Simulation summary

V₅Al [Cmmm, No. 65] by PET-MAD-S 1.6 (machine-learned potential) → VRH shear modulus G 56.83 GPa, VRH-averaged elastic modulus E 151.6 GPa, VRH Poisson's ratio 0.334, longitudinal sound speed in the polycrystalline material 6.325 km/s, polycrystalline shear wave velocity 3.156 km/s, ΘD (elastic) 440.9 K
Ti₃W₄(010) surface [Fmm2, No. 42], 11.3 Å slab by PBEsol → surface energy σ 2.80 J m⁻²
Co₃Pt₂Cu₇ [P2/m, No. 10] by PBEsol → magnetic moment 0.45 Bohr magnetons per atom
KRuO3 [R-3m], (10-11) surface, 17.9 Å film by r²SCAN → electronic DOS in a window of about ±0.2 eV centered on the Fermi energy 0.463 states/eV per atom
LaHfGe₃(112̄0) surface [P6₃/mmc, No. 194], 12.8 Å slab by HSE06 (remark: doubtful: it includes the strain energy of another functional's geometry) → surface energy σ 1.33 J m⁻²
HfWTi2O8 [P-4m2], N substituting for O (next to 1 Ti and 2 W), 3.12% N by HSE06 → electronic DOS in a window of about ±0.4 eV centered on the Fermi energy 0.129 states/eV per atom
TeOSe [P2₁/m, No. 11], P incorporated on the Se sublattice (P_Se), 1 of 8 replaced by rVV10 → M_tot per cell 1 μB, maximum local spin moment 0.472 μB
α-gallium oxide(112̄0) surface, 5.0 Å slab by LDA → ionization potential (IP) 7.27 eV